According to r²SCAN, interstitial lutetium in LuSi (space group Cmcm) (remark: not checked against measurements; its lowest form is Lu on Si's site plus Si interstitial) has an a-axis migration volume of -4.0 Å³ and an effective attempt frequency ν* from the Vineyard formula, a direction of 2.1 THz.
At the r²SCAN level, ruthenium–aluminum divacancy in Al3Ru2 (space group I4/mmm) (remark: not checked against measurements; a lower path may exist; uses lower magnetic states in which it wasn't relaxed; the path runs obliquely to this direction) shows a migration volume along c of 4.3 Å³ and an effective attempt frequency from the Vineyard formula, c direction of 0.54 THz.
According to r²SCAN, Al-Li divacancy in Al3Li (space group Pm-3m) (remark: not checked against measurements; its lowest form is 2 × Li vacancy plus Li on Al's site) has a ΔVm of 0.0 Å³ and an attempt frequency from Vineyard theory of 13 THz.
At the r²SCAN level, tungsten–silicon divacancy in Si2W (space group I4/mmm) (remark: not checked against measurements; a lower path may exist; uses lower magnetic states in which it wasn't relaxed) shows a pressure derivative of the migration enthalpy, ∂Hm/∂p, for jumps within the basal plane of 0.3 Å³, a Vineyard attempt frequency in the basal plane of 960 THz and an absolute value of the imaginary vibrational frequency at the transition state for diffusion within the basal plane of 3.8 THz.